Computed values

According to optB88-vdW//rev-vdW-DF2, the conversion of adsorbed Ru(acac)3 into adsorbed Ru(CH3C(O)CHC(CH2)O)(acac)2 plus adsorbed H on Ru(0001) covered beforehand with 15.7 Si per nm² (1.59 nm² cell, acac: acetylacetonate) (remark: the same calculation in rev-vdW-DF2 missed its lab check on clean surfaces' barriers; the search may have missed a lower arrangement of the layer) has an intrinsic activation energy of the surface step, from the adsorbed reactant of 0.77 eV, a reverse activation barrier from the separately adsorbed products of 2.93 eV and an E_TS − E(gas-phase reactant) of -0.63 eV.

At the HISS level, La on Zr's site next to a vacancy of O in HfZrO4 [Pc] (on the O site with 1 Hf + 2 Zr neighbours at a mean 2.11 Å, net spin 1 μB at charge +2 and 0 μB at charge +1) (remark: the host also self-traps holes; from an extrapolated curve; such barriers missed their lab check, and real ones can be far lower) shows a classical thermal barrier for hole capture from the 1D configuration-coordinate model, starting charge state +1 of 0.05 eV and a non-radiative hole-capture barrier by Marcus theory, starting from charge state +1 of 0.05 eV.

According to G0W0@ωB97X-D3(BJ)//ωB97X-D3(BJ), gaseous MoOCl(NEt2) (name: chloro(diethylamido)oxomolybdenum) (remark: not checked against measurements; a ground state's spin is unsure) has a binding energy of occupied level 19 counted down from the HOMO, degenerate levels counted once of 13.7 eV, a binding energy of occupied level 20 counted down from the HOMO, degenerate levels counted once of 14.7 eV, a binding energy of occupied level 21 counted down from the HOMO, degenerate levels counted once of 15.2 eV, a binding energy of occupied level 22 counted down from the HOMO, degenerate levels counted once of 15.8 eV, a binding energy of occupied level 23 counted down from the HOMO, degenerate levels counted once of 16.6 eV and a binding energy of occupied level 24 counted down from the HOMO, degenerate levels counted once of 16.7 eV.

According to r²SCAN ΔSCF on r²SCAN+rVV10 geometries, a W atom (in F5W; bonded to 5 F, and to Co of the surface) of the adsorbed product of the step WF6 → WF5* + F* on pristine cobalt (0001) substrate (adsorbed at an areal density of 1.19/nm²) (remark: its lab check passed, but had no case like this; its calibration, in a metal, may not carry over; the product may have lower forms; about the mean of a spin-split line; less sure for a transition metal in a compound) has a W 4f7/2 core-level binding energy relative to E_F (calibrated against one experimental peak) of 33.57 eV.

According to harmonic transition-state theory on rev-vdW-DF2, SiH3Cl* → SiH2Cl* + H* on CoSi(100) (Co/Si-terminated) with 3.2 nm⁻² of preadsorbed N,N'-dimethylacetamidinate (1.56 nm² cell, Me-amd: N,N'-dimethylacetamidinate) (remark: this method missed its lab check on clean surfaces' barriers; the layer has a lower arrangement that the search missed; the surface itself rearranges; the layer rearranges into a higher form than its reference, and a lower one may exist) has a log10(reaction probability per collision from the gas) at 300 °C, site blocking by the layer ignored of -0.7.

At the r²SCAN molecular dynamics level, one impact of a neutral 5 eV Cl atom on pristine monoclinic HfO2(-111) (projectile launched perpendicular to the surface, aimed to miss oxygen 1.2 Å deep by 0.80 Å and hafnium 1.2 Å deep by 1.59 Å, 0 K substrate, depths taken from the highest host atom, negative above it) (remark: the total energy wasn't well conserved; one trajectory, not a mean) shows an E_k(slab) after 1.3 fs of 0.00 eV, an E_k(slab) after 13.1 fs of 0.01 eV, an E_k(slab) after 24.7 fs of 0.05 eV, an E_k(slab) after 36.2 fs of 0.15 eV, an E_k(slab) after 52.1 fs of 1.08 eV and an E_k(slab) after 59.9 fs of 1.70 eV.

At the r²SCAN on HSE06 geometries level, substitutional Au paired with substitutional In in c-silicon (charge +1, spin 1/2, about Cs symmetry, nucleus: Si with 4 Si at 2.35 to 2.36 Å, 3.76 Å from the atom with the most spin) (remark: the isotropic part lacks core polarization) shows an isotropic part of the ²⁹Si hyperfine tensor of -11.5 MHz and a ²⁹Si anisotropic hyperfine parameter b (with A∥ = a + 2b) of -3.08 MHz.

At the r²SCAN on r²SCAN+rVV10 geometries level, the reaction Ge-Se + CH3OH → Ge-OCH3 + H-Se of one molecule with one Ge-Se bond in non-crystalline GeSe (one typical site, bond length 2.42 Å, attacked Ge bound to 3 Se and 1 Ge, leaving Se bound to 2 Ge with a bond angle of 93°) (remark: barely checked against measurements; a learned potential made the glass; probably about 0.2 eV too low, to judge by coupled cluster on molecules; leaves out any barrier to the bond's final parting; a higher saddle may lie on the way) shows an E(TS) − E(free molecule) − E(empty glass) of 3.03 eV and a ΔE‡ relative to the molecule's lowest minimum beside the bond of 1.59 eV.